First-principles data

Crystal & Symmetry & Functional & Result \\
\hline
CrGeON & Pmc21 & r²SCAN + spin-orbit coupling & Cr orbital moment for magnetization along the b axis -0.007 μ_B; m$_{L}$(Cr) with spins along the a direction -0.011 μ_B \\
Ni7Rh2Cu2 & P-1 & r²SCAN + spin-orbit coupling & orbital moment of Rh with magnetisation in the [−0.08 1 0.51] direction 0.059 μ_B; orbital moment of Cu with magnetisation in the [−0.08 1 0.51] direction 0.002 μ_B; orbital moment of Rh with magnetisation in the [0.33 −0.14 1] direction 0.060 μ_B; orbital moment of Cu with magnetisation in the [0.33 −0.14 1] direction 0.003 μ_B \\
FeRhSe$_{4}$ & P2$_{1}$/c, no. 14 & r²SCAN + spin-orbit coupling & orbital moment of Fe with magnetisation in the [−0.63 0 1] direction 0.081 μ_B; Fe orbital moment for magnetization along the b axis 0.070 μ_B \\
gadolinium oxycarbodiimide & P$\bar{3}$m1, no. 164 & r²SCAN + spin-orbit coupling & m$_{L}$(Gd) with spins along the a direction 0.015 μ_B; orbital moment of Gd with magnetisation in the [0.50 1 0.83] direction 0.015 μ_B \\
B$_{2}$Co$_{5}$GeMn$_{2}$ & P4/mbm, no. 127 & r²SCAN + spin-orbit coupling & orbital magnetic moment of manganese with spins along c 0.013 μ_B; m$_{L}$(Mn) with spins along the a direction 0.014 μ_B \\
Al$_{2}$CoNb & P4/mmm, no. 123 & r²SCAN + spin-orbit coupling & m$_{L}$(Co) with spins along the a direction 0.024 μ_B \\
IrNi$_{2}$Sc & P4/mmm, no. 123 & r²SCAN + spin-orbit coupling & orbital magnetic moment of iridium with spins along c 0.056 μ_B; m$_{L}$(Ni) with spins along the a direction 0.019 μ_B; m$_{L}$(Ir) with spins along the a direction 0.059 μ_B \\
AsMn$_{2}$Pt$_{9}$ & P4/mmm, no. 123 & r²SCAN + spin-orbit coupling & orbital magnetic moment of manganese with spins along c 0.021 μ_B; m$_{orb}$(Mn) for M ∥ [110] 0.022 μ_B; m$_{orb}$(As) for M ∥ [110] 0.006 μ_B \\